## B3 zinc oxide, +2% biaxial strain in the (111) plane
PBEsol+D3(BJ) results
calculated band gap E_g: 0.73 eV
experimental value: unstrained ZnO (zinc blende, F-43m): band gap 3.27 eV